crystal	space group	method	volume per atom [Å³ per atom]
Cd7S5Se2	R3m	PET-OMAD-S (machine-learned potential)	25.7
SnMoY	P4/nmm	r2SCAN+rVV10	22.3